First-principles data

compound	space group	system	functional	result
MnPt7	I4/mmm	-	PBEsol+DMFT	largest lasting moment of a d shell in the paramagnet 4.154 μB; largest instantaneous moment of a d shell 4.234 μB
WMoRh2	I4/mmm	-	PBEsol+DMFT	largest lasting moment of a d shell in the paramagnet 0.098 μB; largest instantaneous moment of a d shell 1.756 μB; mass enhancement of the quasiparticles 1.097
W2Ti2S7Se	P3m1	+1.5% biaxial strain in the (0001) plane	PBEsol+DMFT	largest lasting moment of a d shell in the paramagnet 0.108 μB; largest instantaneous moment of a d shell 1.484 μB; mass enhancement of the quasiparticles 1.088
intermetallic Pt3Ni2In	P4/mmm	-	PBEsol+DMFT	largest lasting moment of a d shell in the paramagnet 0.458 μB; largest instantaneous moment of a d shell 1.067 μB; mass enhancement of the quasiparticles 1.949
Y2Ru2GeSi	P4mm	at 4 gigapascals	PBEsol+DMFT	largest lasting moment of a d shell in the paramagnet 0.085 μB; largest instantaneous moment of a d shell 1.437 μB; mass enhancement of the quasiparticles 1.051
intermetallic WCr2	Fmmm	-	PBEsol+DMFT	largest lasting moment of a d shell in the paramagnet 0.115 μB; largest instantaneous moment of a d shell 1.899 μB; mass enhancement of the quasiparticles 1.192
intermetallic Hf2Nb2Al3	P6/mmm	-	PBEsol+DMFT	largest lasting moment of a d shell in the paramagnet 0.174 μB; largest instantaneous moment of a d shell 1.755 μB; mass enhancement of the quasiparticles 1.098
CaNbNO2	I4cm	-	PBEsol+DMFT	largest lasting moment of a d shell in the paramagnet 0.000 μB; largest instantaneous moment of a d shell 1.455 μB
Ni2SnSb	P-6m2	+2.4% biaxial strain in the (0001) plane	PBEsol+DMFT	largest lasting moment of a d shell in the paramagnet 0.054 μB; largest instantaneous moment of a d shell 0.973 μB; mass enhancement of the quasiparticles 1.252
Hf2Nb3Pt	R-3m	-	PBEsol+DMFT	largest lasting moment of a d shell in the paramagnet 0.094 μB; largest instantaneous moment of a d shell 1.739 μB; mass enhancement of the quasiparticles 1.068
chromium copper selenide (CrCuSe4)	P2/m	-	PBEsol+DMFT	largest lasting moment of a d shell in the paramagnet 3.131 μB; largest instantaneous moment of a d shell 3.377 μB
HfVSe2Te2	P-6m2	lattice parameters set to HfMoSe2Te2 values	PBEsol+DMFT	largest lasting moment of a d shell in the paramagnet 0.924 μB; largest instantaneous moment of a d shell 2.019 μB; mass enhancement of the quasiparticles 1.667